At the DFT (PBE) level, MoW3O12 (Im-3m) shows an incompressibility of 227 GPa. According to MACE-MPA-0 (machine-learned potential), ScGa2AlO6 (R3) has an incompressibility of 191 GPa. At the MACE-MPA-0 (machine-learned potential) level, Ta4Si3C (Pm-3m) shows an incompressibility of 189 GPa. According to DFT (PBEsol), half-Heusler ScPtSb has an incompressibility of 125 GPa.